At the LAK level, InGaNSb (space group P3m1) shows a DOS near E_F (about ±0.2 eV) of 0.236 states/eV per atom.